Q: What does DFT-r2SCAN give for a neutral missing Pd atom in Pd$_2$LaBaAs$_2$ in P$\bar{3}$m1 (supercell of 24 atoms)?
A: The mean outward NN displacement Δr around the defect is 0.034 angstrom and the largest displacement magnitude among host-lattice atoms is 0.045 angstrom.

Q: What does r2SCAN+D3(BJ) give for a neutral missing Hf atom (site 2 of 4) in Hf$_4$SSe$_6$Te in P3m1 (supercell of 36 atoms)?
A: The mean outward NN displacement Δr around the defect is 0.465 angstrom and the largest displacement magnitude among host-lattice atoms is 0.871 angstrom.

Task: estimate the DFT-r2SCAN result for a neutral missing Hg atom in HgCdBeS$_3$ in P3m1 (supercell of 24 atoms).
Answer: mean outward NN displacement Δr around the defect -0.234 angstrom and largest displacement magnitude among host-lattice atoms 0.263 angstrom

Q: What does DFT-r2SCAN give for a neutral Ti vacancy (site 6 of 6) in Ti6PtNiSi8 in Pm (32-atom cell)?
A: The mean outward NN displacement Δr around the defect is -0.090 angstrom and the largest displacement magnitude among host-lattice atoms is 0.148 angstrom.

Task: estimate the DFT-r2SCAN result for neutral Rh on the Pd site in Pd$_4$RhFe$_4$ in I4/mmm (supercell of 27 atoms).
Answer: mean outward NN displacement Δr around the defect -0.013 angstrom and largest displacement magnitude among host-lattice atoms 0.047 angstrom

Q: What does DFT-r2SCAN give for a neutral Ca vacancy (3-fold site) in SrCa2Cu2 in Cc (30-atom cell)?
A: The mean outward NN displacement Δr around the defect is 0.021 angstrom and the largest displacement magnitude among host-lattice atoms is 0.171 angstrom.

Q: What does DFT-r2SCAN give for a neutral missing Mg atom in Hg$_4$MgTe$_5$ in R3m (supercell of 40 atoms)?
A: The mean outward NN displacement Δr around the defect is -0.205 angstrom and the largest displacement magnitude among host-lattice atoms is 0.345 angstrom.

Q: What does DFT-r2SCAN give for neutral Mg on the Sn site in SnZnMgO$_4$ in Imma (supercell of 28 atoms)?
A: The mean outward NN displacement Δr around the defect is 0.027 angstrom and the largest displacement magnitude among host-lattice atoms is 0.101 angstrom.

Q: What does DFT-r2SCAN give for a neutral missing F atom (site 3 of 3) in alpha-AlNa$_3$F$_6$ (supercell of 40 atoms)?
A: The mean outward NN displacement Δr around the defect is 0.003 angstrom and the largest displacement magnitude among host-lattice atoms is 0.041 angstrom.

Task: estimate the DFT-r2SCAN result for a neutral Mg vacancy in RbMg4Bi3 in P4/mmm (32-atom cell).
Answer: mean outward NN displacement Δr around the defect -0.032 angstrom and largest displacement magnitude among host-lattice atoms 0.083 angstrom

Task: estimate the DFT-r2SCAN result for a neutral Ir vacancy in Sr2IrZn in R3m (28-atom cell).
Answer: mean outward NN displacement Δr around the defect 0.043 angstrom and largest displacement magnitude among host-lattice atoms 0.124 angstrom

Task: estimate the DFT-r2SCAN result for a neutral missing Ti atom in TiHf$_3$C$_4$ in Pmmm (supercell of 32 atoms).
Answer: mean outward NN displacement Δr around the defect 0.131 angstrom and largest displacement magnitude among host-lattice atoms 0.167 angstrom

Q: What does DFT-r2SCAN give for neutral Mg on the Pt site in PtMgTe in F$\bar{4}$3m (supercell of 24 atoms)?
A: The mean outward NN displacement Δr around the defect is 0.141 angstrom and the largest displacement magnitude among host-lattice atoms is 0.300 angstrom.

Q: What does DFT-r2SCAN give for a neutral missing Zr atom (next to 12 Zr) in AgAuZr$_6$ in I4/mmm (supercell of 32 atoms)?
A: The mean outward NN displacement Δr around the defect is -0.018 angstrom and the largest displacement magnitude among host-lattice atoms is 0.088 angstrom.

Task: estimate the DFT-PBEsol result for neutral Sn on the Mg site in SnLaMg in P6$_3$/mmc (supercell of 36 atoms).
Answer: mean outward NN displacement Δr around the defect 0.085 angstrom and largest displacement magnitude among host-lattice atoms 0.352 angstrom

Q: What does DFT-r2SCAN give for a neutral missing Cl atom in TiTlCs$_2$Cl$_6$ in R$\bar{3}$ (supercell of 30 atoms)?
A: The mean outward NN displacement Δr around the defect is -0.014 angstrom and the largest displacement magnitude among host-lattice atoms is 1.672 angstrom.

Task: estimate the DFT-PBEsol result for neutral Pd on the Ta site in Pd$_9$VTa$_2$ in P4/mmm (supercell of 24 atoms) (remark: not the ground state).
Answer: mean outward NN displacement Δr around the defect 0.034 angstrom and largest displacement magnitude among host-lattice atoms 0.139 angstrom

Q: What does DFT-r2SCAN give for neutral Ca on the Zn site (8-fold site) in Zn$_6$Au$_3$Ca$_2$ in P31m (supercell of 33 atoms)?
A: The mean outward NN displacement Δr around the defect is 0.311 angstrom and the largest displacement magnitude among host-lattice atoms is 0.717 angstrom.

Q: What does r2SCAN+rVV10 give for a neutral missing Se atom (site 3 of 3) in WTaSSe$_3$ in P$\bar{6}$m2 (supercell of 36 atoms)?
A: The mean outward NN displacement Δr around the defect is -0.064 angstrom and the largest displacement magnitude among host-lattice atoms is 0.069 angstrom.

Task: estimate the DFT-r2SCAN result for a neutral missing Ca atom in CuAgYCa in F$\bar{4}$3m (supercell of 32 atoms).
Answer: mean outward NN displacement Δr around the defect 0.072 angstrom and largest displacement magnitude among host-lattice atoms 0.126 angstrom

Q: What does DFT-r2SCAN give for a neutral missing N atom (next to 1 Ti and 5 Zr) in TiZr$_3$N$_4$ in Cmmm (supercell of 32 atoms)?
A: The mean outward NN displacement Δr around the defect is 0.048 angstrom and the largest displacement magnitude among host-lattice atoms is 0.108 angstrom.

Q: What does DFT-r2SCAN give for a neutral missing Se atom (next to 3 Pb and 3 Sn) in SnPbMgSe$_3$ in P3m1 (supercell of 54 atoms)?
A: The mean outward NN displacement Δr around the defect is -0.139 angstrom and the largest displacement magnitude among host-lattice atoms is 0.343 angstrom.

Task: estimate the DFT-r2SCAN result for a neutral missing Ag atom in Ga$_7$Ag$_2$Sr$_3$ in C2/m (supercell of 36 atoms).
Answer: mean outward NN displacement Δr around the defect -0.096 angstrom and largest displacement magnitude among host-lattice atoms 0.156 angstrom

Q: What does DFT-r2SCAN give for a neutral missing Si atom (site 11 of 15) in SnSi$_{15}$ in Cm (supercell of 48 atoms)?
A: The mean outward NN displacement Δr around the defect is -0.489 angstrom and the largest displacement magnitude among host-lattice atoms is 2.137 angstrom.

Task: estimate the DFT-PBEsol result for a neutral Ru vacancy (next to 2 Co and 10 Ru) in Ru5Co in R32 (24-atom cell).
Answer: mean outward NN displacement Δr around the defect -0.024 angstrom and largest displacement magnitude among host-lattice atoms 0.058 angstrom

Task: estimate the r2SCAN+rVV10 result for neutral Se on the Ta site in TaHf$_2$S$_4$Se$_2$ in P3m1 (supercell of 36 atoms).
Answer: mean outward NN displacement Δr around the defect 0.086 angstrom and largest displacement magnitude among host-lattice atoms 0.372 angstrom

Q: What does DFT-r2SCAN give for a neutral Sc-on-Ti antisite in ScCoTiSi2 in C2/m (30-atom cell)?
A: The mean outward NN displacement Δr around the defect is 0.026 angstrom and the largest displacement magnitude among host-lattice atoms is 0.087 angstrom.

Task: estimate the DFT-r2SCAN result for a neutral Ta vacancy (site 2 of 7) in Ta13W3 in Amm2 (32-atom cell) (remark: doubtful: a label or description may not fit the structure that was computed).
Answer: mean outward NN displacement Δr around the defect -0.045 angstrom

Q: What does DFT-r2SCAN give for neutral Pt on the Sn site in SnPt$_6$Ti in P4/mmm (supercell of 32 atoms)?
A: The mean outward NN displacement Δr around the defect is -0.010 angstrom and the largest displacement magnitude among host-lattice atoms is 0.025 angstrom.

Task: estimate the DFT-r2SCAN result for neutral Si on the Ni site in NiLaSiN in P4/nmm (supercell of 32 atoms).
Answer: mean outward NN displacement Δr around the defect 0.106 angstrom and largest displacement magnitude among host-lattice atoms 0.108 angstrom

Task: estimate the DFT-r2SCAN result for a neutral As vacancy in KNa2AsS4 in I-42m (32-atom cell).
Answer: mean outward NN displacement Δr around the defect -0.732 angstrom and largest displacement magnitude among host-lattice atoms 1.103 angstrom

Task: estimate the DFT-HSE06 result for a neutral missing H atom (6-fold site) in CdCs$_3$H$_5$ in I4/mcm (supercell of 36 atoms).
Answer: mean outward NN displacement Δr around the defect 0.091 angstrom and largest displacement magnitude among host-lattice atoms 0.104 angstrom